Simulation summary

Task: estimate the r²SCAN result for the Sr-Pd-Al-Sn compound Sr$_{2}$Pd$_{4}$AlSn$_{3}$ in No. 115.
Answer: energy width ΔE of the hyperbolic window 0.00 eV and ⟨ε$_{2}$^inter⟩ (800–2500 nm) 33

Q: What does r²SCAN give for YAu4Zn6 in P-6m2?
A: The energy width ΔE of the hyperbolic window is 0.00 eV and the ⟨ε$_{2}$^inter⟩ (800–2500 nm) is 53.

Task: estimate the r²SCAN result for Ba$_{2}$Pd$_{4}$GeSb$_{3}$ in No. 115.
Answer: energy width ΔE of the hyperbolic window 0.00 eV and ⟨ε$_{2}$^inter⟩ (800–2500 nm) 29

Task: estimate the r²SCAN result for the Ag-Al compound AgAl in No. 129.
Answer: energy width ΔE of the hyperbolic window 0.00 eV and ⟨ε$_{2}$^inter⟩ (800–2500 nm) 41

Q: What does r²SCAN give for the Pt-In-Ga compound PtInGa$_{2}$ in No. 63?
A: The energy width ΔE of the hyperbolic window is 0.00 eV and the ⟨ε$_{2}$^inter⟩ (800–2500 nm) is 39.

Task: estimate the r2SCAN+rVV10 result for barium hafnium sulfide (BaHf$_{4}$S$_{8}$) in No. 166.
Answer: energy width ΔE of the hyperbolic window 1.07 eV and ⟨ε$_{2}$^inter⟩ (800–2500 nm) 0.74

Q: What does r²SCAN give for the Au-Ga-Al compound Au$_{3}$GaAl in No. 59?
A: The energy width ΔE of the hyperbolic window is 0.00 eV and the ⟨ε$_{2}$^inter⟩ (800–2500 nm) is 42.

Q: What does r²SCAN give for the Sr-Au-In compound SrAu$_{6}$In$_{4}$ in No. 174?
A: The energy width ΔE of the hyperbolic window is 0.00 eV and the ⟨ε$_{2}$^inter⟩ (800–2500 nm) is 59.